With PET-OMat-S (machine-learned potential), we obtain for intermetallic CrRh5 in P4/mmm an energy of formation of -0.04 eV per atom. With HSE06, we obtain for Ba3P2O2Te6 in P-3m1 a calculated band gap of 0.45 eV.